Mg3In2Se6 [R3] by r2SCAN+rVV10 => calculated E_gap 1.50 eV
KPO₃ [Pnma] by DFT-HSE06 => calculated E_gap 6.80 eV
YMn4Fe8 [I4/mmm] by DFT-r2SCAN => calculated E_gap 0.00 eV
TmSnGe [Cmcm] by DFT-r2SCAN (remark: 4f levels left out) => calculated E_gap 0.00 eV
K₅OI₂Br [Immm] by DFT-HSE06 => calculated E_gap 2.63 eV
Rb₃Sc₃TiS₈ [R-3m] by DFT-HSE06 => calculated E_gap 1.96 eV
Na₂FeTeO₆ [R3] by r2SCAN+U => calculated E_gap 0.46 eV
Zr₂FePtBi₂ [I-42d] by DFT-HSE06 => calculated E_gap 1.37 eV